{"formula": "orthorhombic Sc₂S₂BrI", "sg": "Pmm2", "case": "two-dimensional structure, 2 monolayers", "xc": "r2SCAN+D3(BJ)", "electron effective mass [m_e]": 1.03}